Crystal & Case & Method & Remark & Energy referenced to the wurtzite film [meV per formula unit] \\
\hline
layered hexagonal phase of AlN with a lanthanum cation fraction of 8.33%, constrained to stay flat & clamped to the wurtzite phase's (0001) plane at -1% biaxial strain, one quasi-random Al44La4N48 cell & DFT (LDA) & not checked against measurements & 488.4 \\
layered hexagonal phase of AlN with a boron cation fraction of 8.33%, constrained to stay flat & clamped to the wurtzite phase's (0001) plane at +2% biaxial strain, one quasi-random Al44B4N48 cell & DFT-PBEsol & not checked against measurements & 261.6 \\
layered hexagonal phase of GaN with a gadolinium cation fraction of 8.33%, constrained to stay flat & clamped to the wurtzite phase's (0001) plane at +2% biaxial strain, one quasi-random Ga44Gd4N48 cell & HSE06 on r2SCAN+rVV10 geometries & not checked against measurements & 429.4 \\
layered hexagonal phase of Al$_{0.75}$Sc$_{0.25}$N with a boron cation fraction of 8.33%, constrained to stay flat & clamped to the wurtzite phase's (0001) plane at +2% biaxial strain, one quasi-random Al32Sc12B4N48 cell & DFT (LDA) & not checked against measurements & 102.6 \\
layered hexagonal (held flat) GaN with Lu on 16.7% of the cation sites & clamped to the wurtzite phase's (0001) plane at +2% biaxial strain, one quasi-random Ga40Lu8N48 cell & DFT-PBEsol & not checked against measurements & 338.2 \\
layered hexagonal (held flat) Al0.75Sc0.25N with Ga on 16.7% of the cation sites & clamped to the wurtzite phase's (0001) plane at +2% biaxial strain, one quasi-random Al28Sc12Ga8N48 cell & HSE06 on r2SCAN+rVV10 geometries & not checked against measurements & 208.5 \\
layered hexagonal phase of GaN with a lanthanum cation fraction of 16.7%, constrained to stay flat & clamped to the wurtzite phase's (0001) plane at -3% biaxial strain, one quasi-random Ga40La8N48 cell & DFT-r2SCAN & not checked against measurements & 409.3 \\
layered hexagonal (held flat) Al0.75Sc0.25N with La on 8.33% of the cation sites & clamped to the wurtzite phase's (0001) plane at 0% biaxial strain, one quasi-random Al32Sc12La4N48 cell & DFT-PBEsol & not checked against measurements & 295.6 \\
layered hexagonal phase of Al$_{0.67}$Sc$_{0.33}$N with an yttrium cation fraction of 8.33%, constrained to stay flat & clamped to the wurtzite phase's (0001) plane at +2% biaxial strain, one quasi-random Al28Sc16Y4N48 cell & DFT-r2SCAN & not checked against measurements & 128.3 \\
layered hexagonal phase of AlN with a scandium cation fraction of 33.3%, constrained to stay flat & clamped to the wurtzite phase's (0001) plane at -1% biaxial strain, one quasi-random Al32Sc16N48 cell & HSE06 on r2SCAN+rVV10 geometries & not checked against measurements & 296.8 \\
layered hexagonal phase of AlN with a scandium cation fraction of 41.7%, constrained to stay flat & clamped to the wurtzite phase's (0001) plane at -3% biaxial strain, one quasi-random Al28Sc20N48 cell & r2SCAN+rVV10 & not checked against measurements & 397.9 \\
layered hexagonal (held flat) Al0.67Sc0.33N with B on 16.7% of the cation sites & clamped to the wurtzite phase's (0001) plane at +1% biaxial strain, one quasi-random Al24Sc16B8N48 cell & DFT-r2SCAN & not checked against measurements & 182.8 \\
layered hexagonal (held flat) AlN with La on 16.7% of the cation sites & clamped to the wurtzite phase's (0001) plane at 0% biaxial strain, one quasi-random Al40La8N48 cell & DFT-r2SCAN & not checked against measurements & 428.3 \\
layered hexagonal phase of ZnO with a magnesium cation fraction of 16.7%, constrained to stay flat & clamped to the wurtzite phase's (0001) plane at -1% biaxial strain, one quasi-random Zn40Mg8O48 cell & r2SCAN+rVV10 & not checked against measurements & 280.1 \\
layered hexagonal phase of AlN with an indium cation fraction of 8.33%, constrained to stay flat & clamped to the wurtzite phase's (0001) plane at +1% biaxial strain, one quasi-random Al44In4N48 cell & DFT-r2SCAN & not checked against measurements & 402.6 \\
layered hexagonal phase of GaN with a boron cation fraction of 16.7%, constrained to stay flat & clamped to the wurtzite phase's (0001) plane at +2% biaxial strain, one quasi-random Ga40B8N48 cell & DFT (LDA) & not checked against measurements & 392.9 \\